compound  symmetry  case  theory  result
Co₄Fe₄Ni₅  I4/m, tetragonal  (100) facet, 13.4 Å thick  r2SCAN  WF 4.24 eV
Y2AuCuSi2  P-6m2  -  r2SCAN  cell length a 4.184 Å; unit-cell parameter c 7.809 Å